DFT-r2SCAN predicts that Ag3CoTi8 (#123) has a total magnetic moment per atom of 0.05 μB per atom.